Simulation summary

When the (100) surface of Nb3Rh7 in C2/m (13.7 Å film) is calculated with OFR2, the WF is 3.99 eV. We ran GGA-PBEsol on a (100)-oriented film of InMgPt2 (thickness ≈ 8 Å, indexed as {110} in the underlying tetragonal cell) and found that its WF is 4.25 eV. We ran TASK on a (110)-oriented AlCo2Ru surface in Fm-3m, #225 (6.1-Å-thick slab) (remark: doubtful) and found that its WF is 4.46 eV. We ran GGA-PBEsol on a (11-20)-oriented Sc2SeSi surface in R-3m, #166 (7.6-Å-thick slab) and found that its WF is 3.98 eV. We ran GGA-PBEsol on a (10-10)-oriented Co3SnTa2 surface in P63/mmc, #194 (4.3-Å-thick slab) and found that its WF is 4.20 eV. When the (100) surface of AlBiO4 in Cmmm (9.7 Å film) is calculated with HSE (remark: doubtful), the WF is 7.58 eV. When the (100) surface of SrLa4Te5 in I4/mmm (4.5 Å film) is calculated with AM05, the WF is 2.47 eV. When a (100)-oriented Al3Ru4W surface in I4/mmm, #139 (8.5-Å-thick slab) is calculated with GGA-PBEsol, the WF is 4.95 eV. When a (100) film of LaZn2GaAl (about 10 Å thick ({100} on the underlying tetragonal axes)) is calculated with GGA-PBEsol, the WF is 3.90 eV. When a (001)-oriented iron metagermanate clinopyroxene surface (10.0-Å-thick slab) is calculated with GGA-PBEsol, the WF is 5.05 eV. When a (110)-oriented CuGa2Pd3 surface in P4/mmm, #123 (8.9-Å-thick slab) is calculated with GGA-PBEsol, the WF is 4.86 eV. We ran DFT-LDA on the (010) surface of CaMg5Cu2 in Immm (12.3 Å film) and found that its WF is 3.50 eV. When a (110)-oriented Fe5PdPt4 surface in P4/mmm, #123 (7.6-Å-thick slab) is calculated with HSE03, the WF is 4.63 eV. When the (001) surface of Ir2PtGe4 in C2/m (5.6 Å film) is calculated with GGA-PBEsol, the WF is 4.61 eV. When the (010) surface of Ag5In2Sn2 in P-1 (15.2 Å film) is calculated with HISS, the WF is 4.13 eV. Experimentally, Nb (bcc, Im-3m) has a work function of 4.36 eV (single crystal, (111) face). We ran r²SCAN+SOC on the (111) surface of Nb in Fd-3m (6.6 Å film) and found that its WF is 4.41 eV.